Simulation summary

| Compound | Symmetry | Case | Theory | Calculated band gap [eV] |
|---|---|---|---|---|
| magnesium zinc tin oxide MgZnSnO4 | Imma, no. 74 | - | DFT (PBEsol) | 1.45 |
| intermetallic Mg3Sc4Al(110) surface | P4/mmm, no. 123 | 4.9 Å thin film | vdW-DF2 | 0.00 |